{"formula": "AgFeO2 (silver ferrite)", "case": "thin (001)-oriented layer, roughly 10 angstroms thick, using the ordered phase's crystallographic axes, outermost silver atoms replaced by sodium", "xc": "hybrid DFT (HSE06)", "remark": "doubtful: the run may have ended in a false, metastable or unconverged electronic or spin state", "magnetic moment per atom [μ_B/atom]": 0.50}
{"formula": "beta-germanium(IV) nitride", "sg": "#176", "case": "copper-for-germanium substitution, site fraction 1/18", "xc": "MS0", "remark": "doubtful: it includes the strain energy of another functional's geometry", "energy of substitution [eV]": 4.87}
{"formula": "Al7PAs6", "sg": "R3m", "case": "neutral As vacancy (site 6 of 6), 42-atom cell, from the pure elements", "xc": "WC", "remark": "doubtful: it includes the strain energy of another functional's geometry", "defect formation enthalpy ΔH_f [eV]": 3.81}
{"formula": "(11-20) trigonal WTiSiC3 surface", "sg": "#156", "case": "6.3 Å thick film", "xc": "DFT-PBEsol", "work function φ [eV]": 4.17}
{"formula": "monoclinic Ru3Co5Ni2", "sg": "#8", "xc": "MACE-MPA-0 (machine-learned potential)", "volume per atom [Å3/atom]": 11.9}
{"formula": "gamma-ZrH", "sg": "P42/mmc", "case": "Hf substituting for Zr, 12.5% Hf", "xc": "DFT (r2SCAN)", "DOS near E_F (about ±0.4 eV) [states/eV per atom]": 0.484}
{"formula": "hexagonal Sc6MoAs2", "sg": "#189", "case": "lutetium-for-scandium substitution (12-fold site), site fraction 1/18", "xc": "DFT (r2SCAN)", "energy of substitution [eV]": 0.36}
{"formula": "CoPtNi2", "sg": "P4/mmm", "case": "neutral Ni-on-Pt antisite, 32-atom cell, from the pure elements", "xc": "r²SCAN+rVV10", "remark": "doubtful: it includes the strain energy of another functional's geometry", "defect formation enthalpy ΔH_f [eV]": 0.69}